Formula, Space group, Case, Functional, Result
Sr2CaAg2, "P4/mbm, tetragonal", "neutral silver self-interstitial, cell size N_atoms = 30", BEEF-vdW, DOS near EF (about ±0.4 eV) 0.669 states/eV per atom
Sr4Zn, "Pm-3m, cubic", "aluminum replacing zinc, site fraction 1/8", BEEF-vdW, DOS near EF (about ±0.4 eV) 1.344 states/eV per atom
Ti2V3Cu, R-3m, -, DFT-PBEsol, DOS near EF (about ±0.4 eV) 1.179 states/eV per atom
Ta4V3C7, "R-3m, rhombohedral", "manganese replacing vanadium (site 2 of 2), 11.1% Mn-doped", DFT (r2SCAN), DOS near EF (about ±0.4 eV) 0.439 states/eV per atom; spin polarisation of the electronic states near the Fermi level 7.48 %; net spin magnetic moment per cell 4.029 μ_B; maximum atom-resolved spin moment 2.913 μ_B
Ni6SiSb, "P4/mmm, tetragonal", "germanium replacing antimony, site fraction 1/4", DFT (r2SCAN), DOS near EF (about ±0.4 eV) 0.592 states/eV per atom
Cu8Li5Zn, C2/m, -, WC, DOS near EF (about ±0.4 eV) 0.286 states/eV per atom
CaYSe2, P4/mmm, "Na substituting for Ca, 1 in 8", hybrid DFT (HSE06), DOS near EF (about ±0.4 eV) 0.238 states/eV per atom
Fe2Ni3Cu, "P4/mmm, tetragonal", -, DFT-PBEsol, DOS near EF (about ±0.4 eV) 0.921 states/eV per atom; spin polarisation of the electronic states near the Fermi level -28.00 %; maximum atom-resolved spin moment 2.517 μ_B